Calculations on a Si atom (in Cl3Si; bonded to 3 Cl, and to O of the surface) of the adsorbed product of the step Si2Cl6 → SiCl3* + SiCl3* (SiCl3 = trichlorosilyl) on bare wurtzite ZnO(101̄0) surface (coverage = 0.75/nm2) with r²SCAN+rVV10 (remark: the product may have lower forms) yield a shortest Si–Cl bond length of 2.02 angstrom, a longest Si–Cl bond length of 2.10 angstrom, a Si(adsorbate)-O(surface) bond distance of 1.59 angstrom and a height along the surface normal, measured from the adsorbate-free slab's topmost heavy atom of 1.8 angstrom.